Crystal	System	Functional	Remark	Reaction energy (each species adsorbed separately) [eV]
the reaction AlH(CH3)* → Al(CH3)* + H* on Al-terminated Ni2Al3(10-11)	-	optB88-vdW//rev-vdW-DF2	this method puts whole depositions too far uphill	-0.17
formation of HCO* and OH* from HCOOH* on iridium (111) precovered with CO at an areal density of 3.9 × 10¹⁴ cm⁻²	simulation cell of 1.03 nm² in the surface plane	RPBE//rev-vdW-DF2	not checked against measurements	0.55